First-principles data

With r²SCAN, we obtain for rhombohedral CTaTi in R3m, rhombohedral a volume of 13.6 Å³/atom.
With HSE06+D3(BJ), we obtain for trigonal AlAs<sub>3</sub>Sb<sub>2</sub> in P3m1, trigonal a calculated band gap of 0.19 eV.